B_i in amorphous Ru₇₂B₂₈ (relaxed from the largest voids, site-averaged) was studied in r2SCAN (remark: a learned potential made the glass), where its net Bader charge on B in the relaxed resting position equals -0.06 e, its atoms-in-molecules (AIM) volume of B at its stable site equals 6.6 Å^3, its magnetic moment of B at its equilibrium site equals 0 μ_B and its first-neighbour distance of the B atom at its local energy minimum equals 1.99 Å.